DFT results

At the HSE06 hybrid DFT level, Ge dangling bond with two Ge and one O back bonds near the Ge(001)/HfO$_{2}$ interface (0.4 Å into the Ge from interface 2, the lower (001) face of Ge against HfO2, total charge 0, reaction: Ge• + H2O → Ge-OH + H) (remark: one path at one site in one model; the start was held apart, and is no minimum; the released atom ends up bonded, not free; may include a change elsewhere in the stack; the path dips below its start; not checked against measurements) shows a reaction energy (final less initial state) of 0.47 eV.

At the RPBE level, a Ga dangling bond (backed by three N) near the interface of SiO2 on the polar faces of GaN (0.7 Å into the GaN from interface 1, the Ga face, (0001), of GaN against SiO2, total charge 0, reaction: among the atoms of Ga-H + HCl, a step that breaks Ga-H and O-H and forms Ga-Cl and H-H) (remark: one path at one site in one model; not checked against measurements) shows a reaction energy (final less initial state) of -0.08 eV.

According to LC-ωPBE, a Si dangling bond (backed by two Si and one Ge, a model of the Pb1 centre) near the interface of SiO$_{2}$ layer on Si$_{0.5}$Ge$_{0.5}$(001) strained to match silicon in-plane (1.0 Å into the Si0.5Ge0.5 from interface 1, total charge 0, reaction: Si• + HCl → Si-Cl + H) (remark: one path at one site in one model; not checked against measurements) has a reaction energy (final less initial state) of 1.21 eV.

At the r2SCAN meta-GGA level, a regular C-C bond near the interface of SiO2 on the polar faces of 4H-SiC (model 4) (1.1 Å into the 4H-SiC from interface 1, the Si face, (0001), of 4H-SiC against SiO2, total charge +1, reaction: among the atoms of C-H-C, a step that breaks C-H and forms C-C and O-H) (remark: one path at one site in one model; the products have a lower arrangement; not checked against measurements) shows a reaction energy (final less initial state) of 0.36 eV.